DFT results

r²SCAN run on Al5P4As [Cm, No. 8], (010) facet, 7.8-Å-thick slab finished: electron affinity = 4.23 eV
r²SCAN run on Al2Ga3As3Sb2 [Cm, No. 8], (010) facet, 6.2-Å-thick slab finished: electron affinity = 4.79 eV
HISS+SOC run on ScSbSe2Te [Cm, No. 8], 2D sheet, number of layers: 1 (remark: doubtful) finished: electron affinity = 3.52 eV
PBEsol run on elpasolite CrNaRb2F6, (110) facet, 5.9-Å-thick slab finished: electron affinity = 2.23 eV